crystal	system	functional	remark	stable charge state q for EF anywhere in the Si0.75Ge0.25 band gap [e]
O dangling bond (backed by one Si) with added F near the interface of SiO2 on Si0.75Ge0.25(001) strained to Si	z = 5.4 Å into amorphous SiO2, with z = 0 at interface 1	TASK	one site in one model; shallow levels aren't counted; a lower structure may be missing; the passivant doesn't stay bonded at the defect; the defect moves or rebonds away from this site	-1